{"formula": "monoclinic P21/c Hf0.5Zr0.5O2 with 6.25% cation-site La doping and 1.56% of O sites vacant for charge compensation", "case": "film constrained in plane to the (111) net of the polar phase, biaxially strained by -3%, own lowest-energy orientation, alloy modeled by one Hf15Zr15La2O63 SQS", "xc": "r²SCAN+rVV10", "remark": "not checked against measurements", "theoretical band gap (counting any defect levels) [eV]": 4.10}
{"formula": "wurtzite Al0.75Sc0.25N with 8.33% B on the cation sublattice", "case": "(0001) film, in-plane biaxial strain -3%, a single quasi-random Al32Sc12B4N48 configuration, best (lowest) unconstrained path found for reversing P in 48 f.u.", "xc": "HSE06 on r²SCAN+rVV10 geometries", "theoretical band gap (at the transition state) [eV]": 4.38}
{"formula": "non-polar orthorhombic (Pbcn) HfO2 with Ba on 3.12% of the cation sites and compensating vacancies on 1.56% of the O sites", "case": "clamped to the polar phase's (001) plane at +1% biaxial strain, in its own lowest orientation, one quasi-random Hf31BaO63 cell", "xc": "HSE06 on r²SCAN+rVV10 geometries", "remark": "not checked against measurements", "theoretical band gap (counting any defect levels) [eV]": 5.54}
{"formula": "zinc and zirconium co-doped GaN, hexagonal BN-like polymorph with planarity enforced, 4.17% and 4.17% of cation sites respectively", "case": "σ = 0, single SQS configuration, Ga44Zn2Zr2N48", "xc": "r²SCAN", "remark": "the same calculation in HSE06 missed its lab check", "theoretical band gap (counting any defect levels) [eV]": 1.80}
{"formula": "wurtzite Al0.75Sc0.25N with Ti on 12.5% of the cation sites and compensating vacancies on 4.17% of the cation sites", "case": "stress-free, one quasi-random Al28Sc12Ti6N48 cell", "xc": "HSE06 on r²SCAN+rVV10 geometries", "remark": "this method missed its lab check", "theoretical band gap (counting any defect levels) [eV]": 3.34}
{"formula": "Pca2₁ HfO2 with 6.25% Ce on the cation sites", "case": "(001) film with εxx = εyy = +2% in the film plane, one Hf30Ce2O64 SQS supercell, homogeneous reversal via space group Pbcm, O atoms traversing the cation planes", "xc": "HSE06 on r²SCAN+rVV10 geometries", "theoretical band gap (at the transition state) [eV]": 3.61}
{"formula": "polar Pca2₁ phase of ZrO2 with 3.12 cat.% Sr and compensating vacancies on 1.56% of O sites", "case": "(001) layer biaxially strained by +1%, one Zr31SrO63 quasirandom cell, no configurational averaging", "xc": "HSE06 on r²SCAN+rVV10 geometries", "remark": "not checked against measurements", "theoretical band gap (counting any defect levels) [eV]": 5.03}
{"formula": "3-layer stack of α-In2Se3 (fourfold side down) in AbBcA BcCaB CaAbC stacking", "case": "atomic planes listed from the bottom, A/B/C for anions and a/b/c for cations", "xc": "rev-vdW-DF2 with spin-orbit coupling", "remark": "not checked against measurements; rough, as the gap is nearly or fully closed; a negative gap means that bands overlap", "theoretical band gap [eV]": -0.06}
{"formula": "180° polarization domain wall on the (010) plane of orthorhombic HfO2 (space group No. 29, Pca2_1)", "case": "tetragonal distortion pattern preserved, polar layers offset by half a unit cell, strain perpendicular to the polar axis of 0% along a and -1.5% along b", "xc": "HSE06 on r²SCAN+rVV10 geometries", "remark": "not checked against measurements", "theoretical band gap (of a single domain, on the supercell's k-mesh) [eV]": 6.13, "theoretical band gap (with the walls, on the supercell's k-mesh) [eV]": 6.05, "valence band edge relative to a single domain's [eV]": 0.08, "conduction band edge relative to a single domain's [eV]": 0.00}
{"formula": "In-substituted, oxygen-deficient TiO2 (α-PbO2 type, 2 Ti replaced and 1 O removed per 8 f.u.)", "case": "most stable of the configurations tested, unstressed, P1 space group", "xc": "HSE06 on r²SCAN+rVV10 geometries", "remark": "not checked against measurements; the α-PbO2-type cell is partly reconstructed; the α-PbO2-type cell's phonons weren't tested", "theoretical band gap [eV]": 4.32}
{"formula": "Ca+V co-substituted AlN in the zinc blende structure (cation site fractions: Ca 25%, V 12.5%)", "case": "σ = 0, single SQS configuration, Al30Ca12V6N48", "xc": "r²SCAN+rVV10", "remark": "the same calculation in HSE06 missed its lab check", "theoretical band gap (counting any defect levels) [eV]": 0.83}
{"formula": "wurtzite ZnO with 58.3% Mg on the cation sublattice", "case": "zero stress, single Mg28Zn20O48 SQS, homogeneous polarization switching via the nonpolar h-BN-like phase", "xc": "HSE06 on r²SCAN+rVV10 geometries", "theoretical band gap (at the transition state) [eV]": 3.95}
{"formula": "polar Pca2₁ phase of Hf0.5Zr0.5O2 with 6.25 cat.% Al and compensating vacancies on 1.56% of O sites", "case": "(111) layer under equibiaxial strain of 0%, one Hf15Zr15Al2O63 special quasi-random cell, domain-wall-free polarization reversal through the tetragonal phase", "xc": "HSE06 on r²SCAN+rVV10 geometries", "remark": "the tetragonal structure is distorted", "theoretical band gap (at the transition state) [eV]": 5.19}
{"formula": "tetragonal P42/nmc ZrO2 with Gd substituting 3.12% of the cation sites and F substituting 1.56% of the anion sites", "case": "σ = 0, single SQS configuration, Zr31GdO63F", "xc": "HSE06", "remark": "not checked against measurements; 4f levels left out", "theoretical band gap (counting any defect levels) [eV]": 5.72}
{"formula": "wurtzite Ga0.75Sc0.25N with 2.08% La on the cation sublattice", "case": "σ = 0, single SQS configuration, Ga35Sc12LaN48", "xc": "HSE06 on r²SCAN+rVV10 geometries", "remark": "this method missed its lab check", "theoretical band gap (counting any defect levels) [eV]": 3.56}
{"formula": "polar orthorhombic (Pca21) HfO2 with N on 3.12% of the anion sites and compensating vacancies on 1.56% of the O sites", "case": "stress-free, Hf32O61N2 cell, uniform polarization reversal with oxygen crossing the cation planes, through Pbcm", "xc": "HSE06 on r²SCAN+rVV10 geometries", "theoretical band gap (at the transition state) [eV]": 4.17}
{"formula": "polar orthorhombic (Pca21) Hf0.5Zr0.5O2 with W on 6.25% of the cation sites and compensating vacancies on 3.12% of the cation sites", "case": "stress-free, one quasi-random Zr15Hf14W2O64 cell, uniform polarization reversal through the tetragonal structure", "xc": "HSE06 on r²SCAN+rVV10 geometries", "remark": "the tetragonal structure is distorted", "theoretical band gap (at the transition state) [eV]": 4.18}
{"formula": "wurtzite AlN with 33.3% Lu on the cation sublattice", "case": "(0001) film, in-plane biaxial strain -1%, a single quasi-random Al32Lu16N48 configuration, best (lowest) unconstrained path found for reversing P in 48 f.u.", "xc": "HSE06 on r²SCAN+rVV10 geometries", "theoretical band gap (at the transition state) [eV]": 3.94}
{"formula": "P21/c-phase Hf0.5Zr0.5O2 with 3.12% of the cation sites taken by Gd and 1.56% of the anion sites taken by F", "case": "σ = 0, single SQS configuration, Zr16Hf15GdO63F", "xc": "HSE06 on r²SCAN+rVV10 geometries", "remark": "not checked against measurements; 4f levels left out", "theoretical band gap (counting any defect levels) [eV]": 5.42}
{"formula": "wurtzite Ga0.75Sc0.25N with 16.7% La on the cation sublattice", "case": "σ = 0, single SQS configuration, Ga28Sc12La8N48", "xc": "HSE06", "remark": "this method missed its lab check", "theoretical band gap (counting any defect levels) [eV]": 2.74}
{"formula": "In-doped rocksalt Ga0.75Sc0.25N with 12.5% of the cation sites substituted", "case": "σ = 0, single SQS configuration, Ga30Sc12In6N48", "xc": "r²SCAN", "remark": "the same calculation in HSE06 missed its lab check", "theoretical band gap (counting any defect levels) [eV]": 1.77}
{"formula": "a (110) superlattice of rutile TiO2 and HfO2", "case": "1 and 3 cation planes in turn, stress-free, space group Pm", "xc": "HSE06 on r²SCAN+rVV10 geometries", "remark": "not checked against measurements", "theoretical band gap [eV]": 4.19}
{"formula": "polar orthorhombic (Pca21) HfO2 with uncompensated vacancies on 3.12% of the O sites", "case": "clamped to the polar phase's (111) plane at -2% biaxial strain, in its own lowest orientation, Hf32O62 cell", "xc": "r²SCAN+rVV10", "remark": "not checked against measurements", "theoretical band gap (counting any defect levels) [eV]": 1.68}
{"formula": "monoclinic P21/c HfO2 with 6.25% cation-site Al doping and 1.56% of O sites vacant for charge compensation", "case": "film constrained in plane to the (111) net of the polar phase, biaxially strained by -1%, own lowest-energy orientation, alloy modeled by one Hf30Al2O63 SQS", "xc": "HSE06 on r²SCAN+rVV10 geometries", "remark": "not checked against measurements; the monoclinic phase is strongly distorted", "theoretical band gap (counting any defect levels) [eV]": 6.01}